* CaPdF4 in No. 140, strontium on the calcium site, 1-in-4 replacement: r2SCAN0 calculated gap between filled and empty levels 4.596 eV
* Nb5S4 in No. 87: hybrid DFT (HSE06) density of states within about 0.2 eV of the Fermi level 0.401 states/eV per atom
* Ca8As5S in I-4, neutral As vacancy (site 2 of 2), 28-atom cell: DFT (LDA) density of states within about 0.4 eV of the Fermi level 0.103 states/eV per atom
* RuCuAl3 in No. 107, neutral oxygen interstitial defect, periodic cell with 25 atoms: DFT (r2SCAN) largest shift of a host atom 0.539 Å
* Ba3SiO5 in No. 140, platinum on the silicon site, 1-in-4 replacement: WC calculated widest gap near the Fermi level 1.756 eV, calculated gap between filled and empty levels 0.136 eV
* Y3RhIn3Ge2 in No. 189: PBEsol+DMFT largest lasting moment of a d shell in the paramagnet 0.022 μB, largest instantaneous moment of a d shell 1.169 μB, mass enhancement of the quasiparticles 1.013
* 2H-MoTe2 in P63/mmc, La substituting for Mo, 1 in 8: r2SCAN+rVV10 net spin moment of the cell 3 μB, largest spin moment on one atom 0.616 μB
* nevskite (BiSe), silver on the bismuth site (site 2 of 3), 1-in-18 replacement: r2SCAN+D3(BJ) lattice constant a 4.158 Å, lattice constant c 23.31 Å, mean distance from the doped site to its 6 nearest neighbours 2.901 Å, change in volume per atom -2.923 %